First-principles data

Crystal & Symmetry & System & Theory & Remark & Result \\
\hline
anatase TiO$_{2}$ & I4$_{1}$/amd & substitutional Cr impurity at the Ti site, M$_{tot}$ = 2 μ_B at q = 0, M$_{tot}$ = 3 μ_B at q = -1 & HISS & the carrier changes its orbital on the way; the host also self-traps holes; such barriers missed their lab check, and real ones can be far lower & Marcus barrier height for hole trapping at the defect with charge -1 0.12 eV \\
c-Si & - & C-Fe pair (C$_{Si}$–Fe$_{i}$), N↑ − N↓ equivalent to 3 μB at q = +1 and 2 μB at q = 0, higher-lying local minimum at q = 0 & DD-r2SCAN & the pair isn't bound at some charges; such barriers missed their lab check, and real ones can be far lower & Marcus-theory energy barrier to electron capture, initial charge +1 0.07 eV; Marcus barrier height for hole trapping at the defect with charge 0 1.18 eV \\
m-ZrO$_{2}$ & - & substitutional Ti impurity at the Zr site, M$_{tot}$ = 1 μ_B at q = -1, M$_{tot}$ = 2 μ_B at q = -2 & DFT-HSE06 & from an extrapolated curve; such barriers missed their lab check, and real ones can be far lower & Marcus-theory energy barrier to electron capture, initial charge -1 0.13 eV \\
monoclinic Ga$_{2}$O$_{3}$ & - & substitutional Cd impurity at the Ga site, Ga site surrounded by 6 O atoms averaging 2.00 Å away, m$_{tot}$(q = 0) = 1 μB, m$_{tot}$(q = -1) = 0 μB & DFT-HSE06 & the host also self-traps holes; such barriers missed their lab check, and real ones can be far lower & Marcus barrier height for hole trapping at the defect with charge -1 0.01 eV \\
β-Si$_{3}$N$_{4}$ & - & substitutional C impurity at the Si site, M$_{tot}$ = 0 μ_B at q = -2, M$_{tot}$ = 1 μ_B at q = -3 & DFT-r2SCAN & one charge is never the lowest (negative U); other motions may carry the capture; one vibration describes it poorly; from an extrapolated curve; such barriers missed their lab check, and real ones can be far lower & Marcus barrier height for hole trapping at the defect with charge -3 0.76 eV \\
w-AlN & - & substitutional W impurity at the Al site, M$_{tot}$ = 1 μ_B at q = +2, M$_{tot}$ = 2 μ_B at q = +1 & DFT-HSE06 & such barriers missed their lab check, and real ones can be far lower & Marcus-theory energy barrier to electron capture, initial charge +2 2.00 eV; Marcus barrier height for hole trapping at the defect with charge +1 0.68 eV \\
rutile SnO2 & P42/mnm & Hg on Sn's site, net spin 1 μB at charge +1 and 2 μB at charge 0 & DFT-r2SCAN & one charge would lose its carrier to a band; the carrier changes its orbital on the way; from an extrapolated curve; such barriers missed their lab check, and real ones can be far lower & Marcus-theory energy barrier to electron capture, initial charge +1 0.43 eV; classical h⁺ capture barrier (CCD curve crossing, q$_{initial}$ = 0) 0.17 eV; Marcus barrier height for hole trapping at the defect with charge 0 0.18 eV \\
alpha-quartz SiO$_{2}$ & - & Mg-vacancy pair (Mg$_{Si}$–V$_{O}$), M$_{tot}$ = 1 μ_B at q = +1, M$_{tot}$ = 0 μ_B at q = 0 & HISS & the carrier changes its orbital on the way; such barriers missed their lab check, and real ones can be far lower & Marcus barrier height for hole trapping at the defect with charge 0 0.04 eV \\